Computed values

## YCoIn5 (space group P4/mmm)
HSE06 results
calculated band-gap energy: 0.0 eV

## tetragonal TiCuAl (space group #129)
PBEsol results
remark: doubtful
intraband plasma energy for polarisation parallel to the c axis: 3.596 eV

## trigonal MgZn2O3 (space group #156), +1% isotropic strain within the (0001) plane
BEEF-vdW results
total energy per atom referenced to zero strain: 1.484 meV per atom
mean in-plane stress (negative in compression): 2.370 GPa

## rhombohedral ordered SnS0.25Se0.25Te0.5 (space group #160), +2.4% isotropic strain within the (11-20) plane
optB88-vdW results
mean in-plane stress (negative in compression): 1.205 GPa